Calculated properties

At the r2SCAN + T-matrix and Boltzmann transport level, interstitial As in bixbyite In2O3 (Ia-3) (charge +3, no free-carrier scattering, 1e20 defects/cm³) (remark: this method missed its lab check on dopants that give free carriers; the defect's scattering is probably a little low; rough, as an atom is too loosely held to be harmonic) shows a lattice thermal conductivity at 300 K (with only the defect's force-constant change, as if it had no mass) of 5.22 W/(m K).
At the PBEsol (partly with r2SCAN force constants) + T-matrix and Boltzmann transport level, the Clᵢ defect in wurtzite aluminum nitride (+1 charge state, 1 × 10²⁰ defects per cm³, excluding scattering by free carriers, isotropic average) (remark: the same calculation in r2SCAN missed its lab check on dopants that give free carriers; the defect's scattering is probably a little low) shows a lattice thermal conductivity at 300 K (free paths limited by boundaries to 20 nm) of 25.4 W/(m K), a lattice thermal conductivity at 300 K (free paths limited by boundaries to 100 nm) of 48.6 W/(m K) and a lattice thermal conductivity at 300 K (free paths limited by boundaries to 1000 nm) of 78.1 W/(m K).
According to r2SCAN + T-matrix and Boltzmann transport, the Zr_C defect in 4H-silicon carbide (P6₃mc) (4H structure, zirconium relaxes away from the quasi-cubic carbon site, net charge +2, ignoring scattering by free carriers, mean over all directions) (remark: this method missed its lab check on dopants that give free carriers; the defect's scattering is probably a little low) has a lattice thermal conductivity at 300 K (1e17 defects/cm³) of 425 W/(m K), a lattice thermal conductivity at 300 K (1e18 defects/cm³) of 397 W/(m K), a lattice thermal conductivity at 300 K (1e19 defects/cm³) of 274 W/(m K) and a lattice thermal conductivity at 300 K (1e20 defects/cm³) of 111 W/(m K).
At the PBEsol (partly with r2SCAN force constants) + T-matrix and Boltzmann transport level, Ag on Ga's site in zinc-blende GaAs (F-43m) (charge -2, no free-carrier scattering) (remark: the same calculation in r2SCAN missed its lab check on dopants that give free carriers; the defect's scattering is probably a little low) shows a lattice thermal conductivity at 300 K (1e17 defects/cm³) of 35.9 W/(m K), a lattice thermal conductivity at 300 K (1e18 defects/cm³) of 35.2 W/(m K), a lattice thermal conductivity at 300 K (1e19 defects/cm³) of 31.3 W/(m K), a lattice thermal conductivity at 300 K (1e20 defects/cm³) of 21.3 W/(m K) and a lattice thermal conductivity at 300 K (1e21 defects/cm³) of 10.5 W/(m K).